First-principles data

According to ωB97X-D3(BJ), the reactant complex of the gas-phase oxidative addition Ru(dmbd)(CO)2 + PH3 → RuH(dmbd)(PH2)(CO)2 (singlet; dmbd: 2,3-dimethylbutadiene) has a P–H separation for the bond that undergoes scission in the reaction of 1.41 Å, a MBO of the P–H bond that breaks in the reaction of 0.93, a d(Ru–P) for the bond formed by the reaction of 2.27 Å, a Mayer bond order of the Ru–P bond formed in the reaction of 0.84, a d(Ru–H) for the bond formed by the reaction of 3.15 Å and a Mayer bond order of the Ru–H bond formed in the reaction of 0.00.